DFT results

CaZr2C2O (space group P4/nmm, no. 129)
functional: DFT (r2SCAN)
energy of formation: -1.66 eV per atom

KTmZrSe4 (space group P21/c, no. 14)
functional: r²SCAN+rVV10
energy of formation: -1.83 eV per atom

CsAgHg2Si2Te6 (space group P-1)
functional: r²SCAN+rVV10
energy of formation: -0.29 eV per atom

Rb3Mo2O8 (space group C2/c, no. 15)
functional: r²SCAN+U
energy of formation: -2.00 eV per atom

Mo2SiS6 (space group Cmm2, no. 35)
functional: r²SCAN+rVV10
energy of formation: -0.84 eV per atom

TiGaGe (space group P4/nmm, no. 129)
functional: DFT (r2SCAN)
energy of formation: -0.41 eV per atom

Ni3Te (space group Cmcm, no. 63)
functional: DFT (r2SCAN)
energy of formation: 0.03 eV per atom

CsRbKSnBS5 (space group P-1)
functional: r²SCAN+rVV10
energy of formation: -1.07 eV per atom

As2Se5 (space group Fdd2)
functional: r²SCAN+rVV10
energy of formation: -0.04 eV per atom

CaBiAlTiO6 (space group R3)
functional: DFT (r2SCAN)
energy of formation: -2.85 eV per atom

Sc3Al5O12 (space group Ia-3d)
functional: DFT (r2SCAN)
energy of formation: -3.49 eV per atom

Ba16OsW7O40 (space group Cm, no. 8)
functional: DFT (r2SCAN)
energy of formation: -2.86 eV per atom